Compound, Space group, Theory, Remark, Total magnetic moment per atom [μ_B/atom]
CoSnF₄, P2/c, r²SCAN+U+rVV10, -, 0.00
SrNi₄CuSi₃, Cmcm, r²SCAN, -, 0.00
Y₂NbS₅, P1, r²SCAN+rVV10, the magnetic order is undecided, 0.00
NiGaO₃, Imma, r²SCAN+U, -, 0.20
MgFeCu2, Cm, r²SCAN, the magnetic order is undecided, 0.67
La₂Pd₁₇, R3̄m, r²SCAN, -, 0.00
GeRuO₃, Cmc2₁, r²SCAN, -, 0.00
In₂HfGeTe₆, C2, r²SCAN+rVV10, -, 0.00
CaCoCrVSe6, P2/c, r²SCAN, -, 0.00
Lu₃FeCo₂C₃, P4̄m2, r²SCAN, -, 0.00
Pt2TeSe4, P21/m, r²SCAN+rVV10, -, 0.00
RbAgFeF₆, Imm2, r²SCAN+U, -, 0.00
Os₂TaIn, Fm3̄m, r²SCAN, -, 0.00
SnMo₃SiN₅, P2/m, r²SCAN+rVV10, -, 0.00
TiWSn₂, P1̄, r²SCAN, the magnetic order is undecided, 0.01
RhTi₄N₃, I4mm, r²SCAN, -, 0.00
Ag₂RuCO₂F₆, P1̄, HSEsol, the magnetic order is undecided, 0.00
In₂IrO₅, Pnma, r²SCAN, -, 0.00
ScW, R3̄m, r²SCAN, -, 0.00
Ru₃Ge, P6₃/mmc, r²SCAN, -, 0.52
TiMnAuP, Pm, r²SCAN+rVV10, -, 0.01
Li₂Tc₄O₉, P3̄c1, r²SCAN, -, 0.00
Zr₉C, P3̄m1, r²SCAN, -, 0.00
FeAs, I4/mmm, r²SCAN+rVV10, -, 0.00